DFT results

Calculations on KRbS (space group Pnma, orthorhombic) with r²SCAN+rVV10 yield an electric field gradient (EFG) V_zz at rubidium nuclei of 2.95 ×10²¹ V/m², a quadrupole asymmetry parameter for rubidium of 0.20, a magnitude of the Rb quadrupole coupling constant of 9.52 MHz, a frequency of the uppermost Rb NQR line of 4.79 MHz, an electric field gradient (EFG) V_zz at potassium nuclei of -1.13 ×10²¹ V/m² and a quadrupole asymmetry parameter for potassium of 0.69. Calculations on Hf2Pd3Pt3 (space group Pmmm, orthorhombic) with r2SCAN yield an electric field gradient (EFG) V_zz at hafnium nuclei of 3.43 ×10²¹ V/m², a quadrupole asymmetry parameter for hafnium of 1, a magnitude of the Hf quadrupole coupling constant of 280 MHz and a frequency of the uppermost Hf NQR line of 53.5 MHz. With r²SCAN+U, we obtain for KTlWF6 (space group P-31c) an electric field gradient (EFG) V_zz at tungsten nuclei of 39.3 ×10²¹ V/m², a quadrupole asymmetry parameter for tungsten of 0.00, an electric field gradient (EFG) V_zz at fluorine nuclei of 8.10 ×10²¹ V/m² and a quadrupole asymmetry parameter for fluorine of 0.35. Calculations on Ca2MgO6Po (space group P21/c, monoclinic) with r2SCAN yield an electric field gradient (EFG) V_zz at calcium nuclei of -2.59 ×10²¹ V/m², a quadrupole asymmetry parameter for calcium of 0.37, a magnitude of the Ca quadrupole coupling constant of 2.56 MHz, a frequency of the uppermost Ca NQR line of 0.540 MHz, an electric field gradient (EFG) V_zz at magnesium nuclei of -0.25 ×10²¹ V/m² and a quadrupole asymmetry parameter for magnesium of 0.35. Calculations on Ag4AuGa3 (space group I4/mmm) with r2SCAN yield an electric field gradient (EFG) V_zz at silver nuclei of 1.40 ×10²¹ V/m² and a quadrupole asymmetry parameter for silver of 0.88. With r2SCAN, we obtain for B2CNi2Th (space group I4/mmm, tetragonal) an electric field gradient (EFG) V_zz at carbon nuclei of -1.37 ×10²¹ V/m² and a quadrupole asymmetry parameter for carbon of 0.00. Calculations on AlCa3Mg2 (space group Cmmm, orthorhombic) with r2SCAN yield an electric field gradient (EFG) V_zz at aluminum nuclei of 0.36 ×10²¹ V/m², a quadrupole asymmetry parameter for aluminum of 0.81, a magnitude of the Al quadrupole coupling constant of 1.26 MHz and a frequency of the uppermost Al NQR line of 0.344 MHz. Calculations on CuScTi (space group P4/nmm, tetragonal) with r2SCAN yield an electric field gradient (EFG) V_zz at scandium nuclei of -3.01 ×10²¹ V/m², a quadrupole asymmetry parameter for scandium of 0.00, a magnitude of the Sc quadrupole coupling constant of 16.0 MHz, a frequency of the uppermost Sc NQR line of 3.43 MHz, an electric field gradient (EFG) V_zz at titanium nuclei of 2.49 ×10²¹ V/m² and a quadrupole asymmetry parameter for titanium of 0.00. Calculations on CdSnYb (space group P-62m, hexagonal) with r2SCAN yield an electric field gradient (EFG) V_zz at cadmium nuclei of -2.89 ×10²¹ V/m² and a quadrupole asymmetry parameter for cadmium of 0.02. With r2SCAN, we obtain for CaIrSn3 (space group I4mm, tetragonal) an electric field gradient (EFG) V_zz at calcium nuclei of 0.60 ×10²¹ V/m², a quadrupole asymmetry parameter for calcium of 0.00, a magnitude of the Ca quadrupole coupling constant of 0.592 MHz and a frequency of the uppermost Ca NQR line of 0.127 MHz. Calculations on Sc4PdZnAl2 (space group R-3m) with r2SCAN yield an electric field gradient (EFG) V_zz at palladium nuclei of 1.55 ×10²¹ V/m², a quadrupole asymmetry parameter for palladium of 0.00, a magnitude of the Pd quadrupole coupling constant of 24.7 MHz, a frequency of the uppermost Pd NQR line of 7.41 MHz, an electric field gradient (EFG) V_zz at zinc nuclei of -0.56 ×10²¹ V/m² and a quadrupole asymmetry parameter for zinc of 0.00. Calculations on CsB3O5 (space group P212121) with r2SCAN yield an electric field gradient (EFG) V_zz at cesium nuclei of 6.50 ×10²¹ V/m², a quadrupole asymmetry parameter for cesium of 0.46, a magnitude of the Cs quadrupole coupling constant of 0.539 MHz and a frequency of the uppermost Cs NQR line of 0.113 MHz.